| Compound | Space group | System | Method | Remark | Result | measured |
|---|---|---|---|---|---|---|
| PdIn | C2/m | - | DFT-LDA | doubtful: it includes the strain energy of another functional's geometry | total energy with respect to the CsCl structure type -0.29 meV per atom | - |
| cubic In2Ge2O7 | - | +0.75% equibiaxial strain in (111) | GGA-PBEsol | - | electron effective mass m* 0.18 mₑ | - |
| Li6MoO6 | R-3 | - | GGA-PBEsol | - | crystal density 3.230 g/cc; mean nearest-neighbour (NN) spacing 1.922 Å; a-axis length 7.766 Å; c-axis length 6.896 Å; avg. NN distance at the Mo site (6 neighbors) 1.925 Å | - |
| SrTaNO2 | Ima2 | - | SCAN+rVV10 | - | electron effective mass m* 0.47 mₑ | - |
| NbS2 | R-3m | - | r2SCAN+SOC | doubtful: it includes the strain energy of another functional's geometry | enthalpy of formation -1.19 eV/atom | NbS2 (phase not stated): formation enthalpy -356 kJ/mol (298.15 K) |
| ordered Mg0.2Cd0.8Se | I-4 | - | r2SCAN-L | - | enthalpy of formation -0.85 eV/atom | - |
| Sr2ZrPt3Sb4 | P-4m2 | +2.4% biaxial strain in the (001) plane | r²SCAN | doubtful | energy difference ΔE with respect to the unstrained lattice 7.818 meV per atom | - |
| BaLi4Sb2 | R-3m | - | PET-MAD-S 1.6 (machine-learned potential) | - | c44 16.96 GPa; Hill-averaged Poisson ratio 0.187; polycrystalline longitudinal sound velocity 3.897 km s⁻¹; vt (polycrystal) 2.419 km s⁻¹; Debye temperature from elastic constants 272.3 K | - |